Simulation summary

Task: estimate the r²SCAN result for an O atom (neighbours In at 2.04 Å (which has 5 O), In at 2.10 Å (5 O), In at 2.20 Å (5 O); 2.56 Å from the defect) at an O vacancy holding one H (charge +1; as H on metal; the missing O was bonded to 3 In and 1 Zn; nearest metals In at 2.3 Å, In at 2.4 Å, In at 2.4 Å, Zn at 2.7 Å and In at 2.9 Å) in amorphous ternary oxide containing indium and zinc in a mole ratio of 2 to 1 (remark: not checked against measurements; a learned potential made the glass; the structure isn't a minimum in HSE06; includes a lasting rearrangement of the glass; without the cell's charged background, about 0.2 eV higher per unit of positive charge; with the core hole its sign may differ).
Answer: O 1s BE shift (initial state only) vs. mean O BE of the defect-free film -0.31 eV and initial-state chemical shift of the O 1s XPS binding energy from the same atom's defect-free value -0.84 eV

Task: estimate the r²SCAN result for lattice diffusion of H in fcc Au (remark: this method missed its lab check).
Answer: activation energy for diffusion (including any defect formation energy) 0.17 eV

Task: estimate the RPBE on r²SCAN+rVV10 geometries result for tetragonal P4mm PbTiO3 (001) grown on a SrO-terminated SrRuO3(001) bottom electrode and capped with a Pd(001) top electrode, in short circuit (17 cation planes thick, ending in TiO2, cubic perovskite SrRuO3 and fcc Pd strained to fit the film, abrupt single-domain model) (remark: not checked against measurements; sensitive to spin; a band edge is near the Fermi level in r2SCAN+rVV10, so carriers may spill into the film; carriers spilled into the film in r2SCAN+rVV10, so barriers and fields reflect a pinned band edge, not the interface; such voltages were far off in lab checks, mostly with the wrong sign).
Answer: built-in voltage Vbi (top minus bottom electron barrier, D = 0) -0.31 V

Q: What does r²SCAN+rVV10 on rescaled r²SCAN geometries give for O bound to the N vacancy in Nb4N3 [I4/mmm] (lowest-energy N site, O coordinated by 6 Nb, vacancy formation energy included, O referenced to O2 gas and N to the pure element) (remark: not checked against measurements)?
A: The dissolution energy neglecting zero-point vibrations is -1.29 eV and the ΔE_sol (with r2SCAN ZPE correction) is -1.27 eV.

Q: What does LAK on r²SCAN geometries give for an O atom (bonded to 2 Ga and 2 Zn; 2.67 Å from the defect) at interstitial H (charge -1; as H on metal; nearest metals Zn at 1.6 Å, Zn at 1.6 Å, Ga at 2.7 Å, Ga at 3.0 Å and Ga at 3.4 Å) in amorphous ternary oxide containing gallium and zinc in a mole ratio of 1 to 1 (remark: such values missed their lab check; a learned potential made the glass; usually not the lowest form at this charge; includes a lasting rearrangement of the glass)?
A: The ¹⁷O C_Q is -2.33 MHz.

Task: estimate the r²SCAN result for the point defect Cu_Rh in RhSi [Pnma] (rich limits from the elemental reference phases or the onset of spontaneous vacancy formation, neglecting secondary compound phases) (remark: not checked against measurements).
Answer: dissolution energy of Cu from bulk Cu (Rh-rich) 1.66 eV and dissolution energy of Cu from bulk Cu (Si-rich) -0.03 eV

Task: estimate the r²SCAN+rVV10//rev-vdW-DF2 result for SiH3 adsorbed on the Si-terminated (112) surface of tetragonal WSi2 precovered with Si at 7.2 nm⁻² (supercell area of 1.24 nm²) (remark: the same calculation in rev-vdW-DF2 missed its lab check on clean surfaces; the surface itself rearranges).
Answer: ΔEf [SiH4(g)/H2(g) reference] -0.83 eV

Q: What does LC-ωPBE-D3(BJ)/SMD//B3LYP-D4 give for HF-assisted water attack on Si(SiH3)3–Br (molecular model of halogen-etched silicon) with Si–Br bond rupture in aqueous solution (with 3 extra explicit water molecules and 1 M etchant, via an associative route) (remark: this method missed its lab check; no saddle was found, so a constrained structure stands in for it)?
A: The Gibbs energy of activation Δ‡G for TS1 measured from the isolated reactants (formation of the Si-O bond, 25 °C) is 37.9 kJ mol⁻¹.